AM05 run on Co3Ge2Si2Zr [Pm, monoclinic] finished: density of states within about 0.2 eV of the Fermi energy = 0.665 states/eV per atom
HSE06 hybrid DFT run on SZr [P63/mmc, hexagonal] finished: heat of formation = -1.73 eV/atom
rev-vdW-DF2 run on As2O3 [R3m, rhombohedral], -1% uniaxial strain along [1-100] (remark: doubtful: it relaxed to a cell whose proportions differ from the given one's by over 8%) finished: energy relative to the unstrained structure = 0.706 meV per atom, uniaxial stress (tension positive) = -1.123 GPa
HSE06+D3 run on C2N4O4Se3 [C2/c] finished: theoretical lowest direct bandgap = 2.080 eV, reciprocal of the direction-averaged inverse hole effective mass = 4.086 m_e